Calculated properties

With MACE-MPA-0 (machine-learned potential), we obtain for Ag4Co3IrTe8 (silver cobalt iridium telluride) (R-3m, no. 166) ((0001) in-plane biaxial strain of -2%) a volume per atom of 24.8 Å³/atom.
Calculations on Hf2RuAl3 (P63/mmc) with MACE-MPA-0 (machine-learned potential) yield a volume per atom of 16.8 Å³/atom.
With r²SCAN, we obtain for Mg8S3Se4Te (P4/mmm, no. 123) a mass density of 3.779 g/cm^3, a mean nearest-neighbour distance of 2.627 Å, a lattice parameter a of 3.860 Å, a c-axis lattice parameter of 21.66 Å and a mean distance d_avg of the 6 nearest atoms from the Mg site of 2.723 Å.
With vdW-DF, we obtain for Pd3Al (I4/mmm) a DOS within ~0.2 eV of EF of 0.411 states/eV per atom and an average Fermi velocity of 6.123 10⁵ m/s.